HSE06 (relaxed in HSE06) run on oxygen interstitial defect in a-In-Ga-O, In/Ga = 3/1, site optimized at q = 0 to a peroxide unit, with In neighbors 2.23 and 2.24 Å from one O and 2.07 and 2.17 Å from the other (remark: a learned potential made the glass; not checked against measurements, and a related check on crystals missed; one site in one model) finished: (-/0) level's depth below the conduction band minimum = 0.10 eV, (2-/-) level's depth below the conduction band minimum = 1.29 eV, (2-/0) level relative to the valence band maximum = 1.69 eV, (-/0) level relative to the valence band maximum = 2.29 eV, (2-/-) level relative to the valence band maximum = 1.09 eV
DFT-r2SCAN run on fluorine substituting for oxygen in amorphous InGaZnO4 with a low density of 5.24 g/cm³, in place of an O atom that was bonded to two Zn (2.02, 2.04 Å) and two In (2.22, 2.23 Å) (remark: a learned potential made the glass; not checked against measurements; one site in one model; in a larger cell the conduction band may take its electrons) finished: (-/+) level's depth below the conduction band minimum = -0.73 eV
DFT-r2SCAN run on interstitial molecular O2 in amorphous In-Ga-Zn-O with In:Ga:Zn of 3:1:1, site bordering a void, geometry at charge 0: spin-triplet O2, both O atoms without metal bonds (remark: a learned potential made the glass; not checked against measurements, and a related check on crystals missed; one site in one model; in a larger cell the conduction band may take its electrons) finished: (-/0) level's depth below the conduction band minimum = -0.10 eV, (2-/-) level's depth below the conduction band minimum = -0.07 eV
DFT-r2SCAN run on interstitial O2 in amorphous In-Zn-O (In:Zn = 1:2), at a site beside a void where it rests at charge 0 as a triplet O2 molecule, with O bonded to no metal, and O bonded to Zn at 2.34 Å, Zn at 2.44 Å (remark: a learned potential made the glass; not checked against measurements, and a related check on crystals missed; one site in one model; in a larger cell the conduction band may take its electrons) finished: (2-/-) level's depth below the conduction band minimum = 0.09 eV
DFT-HSE06 run on nitrogen incorporated in place of oxygen in an amorphous In-Ga-O network (In-to-Ga ratio of 1 to 5), on a threefold-coordinated O site with Ga (1.87, 1.94 Å) and In (2.16 Å) neighbors in the pristine host (remark: a learned potential made the glass; not checked against measurements, and a related check on crystals missed; the RPA puts such levels lower in energy; one site in one model; includes a lasting rearrangement of the glass) finished: (-/+) level's depth below the conduction band minimum = 1.44 eV
DFT-r2SCAN run on oxygen interstitial defect in a-In-Zn-O, In/Zn = 5/1, at the position where it settles into a peroxide moiety at charge 0, one O threefold coordinated by In at 2.19, 2.20 and 2.64 Å, the other twofold at 2.13 and 2.29 Å (remark: a learned potential made the glass; not checked against measurements, and a related check on crystals missed; a single hole may be bound too weakly; one site in one model; includes a lasting rearrangement of the glass) finished: (-/0) level's depth below the conduction band minimum = -0.01 eV, (-/0) level relative to the valence band maximum = 0.95 eV
DFT-r2SCAN run on oxygen interstitial defect in a-In-Zn-O, In/Zn = 1/3, at a site where it rests at charge 0 as a peroxide ion, with O bonded to Zn at 2.07 Å, In at 2.28 Å, In at 2.41 Å, and O bonded to Zn at 2.05 Å, Zn at 2.10 Å, In at 2.22 Å (remark: a learned potential made the glass; not checked against measurements, and a related check on crystals missed; the RPA puts such levels lower in energy; one site in one model; includes a lasting rearrangement of the glass) finished: (2-/0) level's depth below the conduction band minimum = 0.49 eV
HISS run on interstitial H in amorphous In-Ga-Zn oxide (In:Ga:Zn = 1:2:1), 171-atom sample no. 6 (remark: a learned potential made the glass; not checked against measurements) finished: (+1/-1) CTL below the CBM (minimum-energy site for each charge, hydridic H only at -1) = -0.43 eV, defect level +1/-1 below E_C (positive = below the CBM), with each charge state at its minimum-energy site = -0.21 eV
DD-PBE0 run on fluorine substituting for oxygen in amorphous indium gallium zinc oxide (In:Ga:Zn = 1:1:2), fourfold O site in the pristine host, with Zn at 1.97 Å and In at 2.12, 2.17 and 2.30 Å (remark: a learned potential made the glass; not checked against measurements; one site in one model; includes a lasting rearrangement of the glass) finished: (-/+) level's depth below the conduction band minimum = 0.27 eV
HISS run on fluorine incorporated in place of oxygen in an amorphous In-Ga-O network (In-to-Ga ratio of 1 to 1), at the oxygen site whose three bonds to gallium measured 1.85, 1.88 and 2.04 Å before defect formation (remark: a learned potential made the glass; not checked against measurements; one site in one model; includes a lasting rearrangement of the glass) finished: (-/+) level's depth below the conduction band minimum = -1.10 eV
DFT-r2SCAN run on nitrogen substituting for oxygen in amorphous indium gallium zinc oxide (In:Ga:Zn = 2:1:1), on a threefold-coordinated O site with Ga (1.83, 1.84 Å) and Zn (2.03 Å) neighbors in the pristine host (remark: a learned potential made the glass; not checked against measurements, and a related check on crystals missed; a single hole may be bound too weakly; one site in one model) finished: (0/+) level's depth below the conduction band minimum = 0.63 eV, (-/0) level's depth below the conduction band minimum = 0.51 eV, (0/+) level relative to the valence band maximum = 0.72 eV, (-/0) level relative to the valence band maximum = 0.84 eV
DD-PBE0 run on +2 charge state of the peroxide created when holes self-trap in amorphous 4:1:1 In-Ga-Zn oxide, on atoms within a few Å of an O site at the top of the valence band, originally bonded to Ga at 1.83 Å, Zn at 1.94 Å, Zn at 2.10 Å, In at 2.17 Å (remark: a learned potential made the glass; not checked against measurements, and a related check on crystals missed; one site in one model) finished: (0/2+) level's depth below the conduction band minimum = 1.65 eV, (0/2+) level relative to the valence band maximum = 1.31 eV
DFT-r2SCAN run on F on O's site in amorphous In-Ga-Zn oxide (In:Ga:Zn = 1:3:2), at an O site originally bonded to Ga at 1.87 Å, Ga at 1.87 Å, Ga at 1.88 Å (remark: a learned potential made the glass; not checked against measurements; one site in one model; in a larger cell the conduction band may take its electrons) finished: (-/+) level's depth below the conduction band minimum = -0.73 eV
DFT-HSE06 run on hydrogen interstitial defect in a-Ga-Zn-O, Ga/Zn = 5/1, 174-atom supercell, sample 4 (remark: a learned potential made the glass; not checked against measurements; the RPA puts such levels lower in energy) finished: (+1/-1) CTL below the CBM (minimum-energy site for each charge, hydridic H only at -1) = -0.36 eV, defect level +1/-1 below E_C (positive = below the CBM), with each charge state at its minimum-energy site = -0.32 eV
HISS run on interstitial O in amorphous In-Zn oxide (In:Zn = 1:1), at a site where it rests at charge 0 as a peroxide ion, with O bonded to Zn at 2.04 Å, In at 2.19 Å, In at 2.21 Å, and O bonded to Zn at 2.16 Å, In at 2.23 Å (remark: a learned potential made the glass; not checked against measurements, and a related check on crystals missed; one site in one model) finished: (2-/0) level's depth below the conduction band minimum = 0.98 eV, (2-/0) level relative to the valence band maximum = 1.86 eV
HISS run on N on O's site in amorphous Ga2O3, at an O site originally bonded to Ga at 1.79 Å, Ga at 1.86 Å, Ga at 1.98 Å (remark: a learned potential made the glass; not checked against measurements, and a related check on crystals missed; one site in one model) finished: (-/+) level's depth below the conduction band minimum = 2.36 eV, (-/+) level relative to the valence band maximum = 2.12 eV
HSE06 (relaxed in HSE06) run on F on O's site in amorphous In-Ga-Zn oxide (In:Ga:Zn = 3:1:2), at an O site originally bonded to In at 2.07 Å, In at 2.13 Å, In at 2.15 Å (remark: a learned potential made the glass; not checked against measurements; one site in one model; the ion has left its site, so it's more like an interstitial near a neutral vacancy) finished: (-/+) level's depth below the conduction band minimum = -0.93 eV
DFT-HSE06 run on peroxy linkage formed by self-trapped holes (charge state +2) in an amorphous oxide of In and Ga in the atomic ratio 1:2, average for sites at the top of the valence band (remark: a learned potential made the glass; not checked against measurements, and a related check on crystals missed) finished: (0/2+) level's depth below the conduction band minimum = 1.77 eV, (0/2+) level relative to the valence band maximum = 1.15 eV
DFT-r2SCAN run on nitrogen incorporated in place of oxygen in an amorphous Ga-Zn-O network (Ga-to-Zn ratio of 1 to 2), O site originally coordinated by four Zn atoms at 1.95, 1.97, 2.00 and 2.02 Å (remark: a learned potential made the glass; not checked against measurements, and a related check on crystals missed; the RPA puts such levels lower in energy; one site in one model) finished: (-/+) level's depth below the conduction band minimum = 0.82 eV
HSE06 (relaxed in HSE06) run on an interstitial O2 molecule in amorphous Ga-Zn oxide (Ga:Zn = 1:5), at a site beside a void where it rests at charge 0 as a triplet O2 molecule, with O bonded to Zn at 2.40 Å, and O bonded to no metal (remark: a learned potential made the glass; not checked against measurements, and a related check on crystals missed; one site in one model) finished: (2-/0) level's depth below the conduction band minimum = 0.95 eV, (-/0) level's depth below the conduction band minimum = 1.15 eV, (2-/-) level's depth below the conduction band minimum = 0.75 eV
HISS run on nitrogen substituting for oxygen in amorphous indium gallium zinc oxide (In:Ga:Zn = 10:1:1), where the host O had bonds of 1.83 Å to Ga, 1.94 Å to Zn and 2.13 Å to In (remark: a learned potential made the glass; not checked against measurements, and a related check on crystals missed; one site in one model; may include the glass's own relaxation) finished: (-/+) level's depth below the conduction band minimum = 0.64 eV, (-/+) level relative to the valence band maximum = 2.39 eV
HSE06 (relaxed in HSE06) run on nitrogen incorporated in place of oxygen in an amorphous Ga-Zn-O network (Ga-to-Zn ratio of 1 to 1), fourfold O site in the pristine host, with Ga at 1.83 Å and Zn at 1.97, 2.07 and 2.31 Å (remark: a learned potential made the glass; not checked against measurements, and a related check on crystals missed; the RPA puts such levels lower in energy; one site in one model) finished: (-/+) level's depth below the conduction band minimum = 1.32 eV
DFT-HSE06 run on hydrogen interstitial defect in a-In-Ga-O, In/Ga = 2/1, 180-atom supercell, sample 4 (remark: a learned potential made the glass; not checked against measurements; the RPA puts such levels lower in energy) finished: (+1/-1) CTL below the CBM (minimum-energy site for each charge, hydridic H only at -1) = -0.88 eV, defect level +1/-1 below E_C (positive = below the CBM), with each charge state at its minimum-energy site = -0.70 eV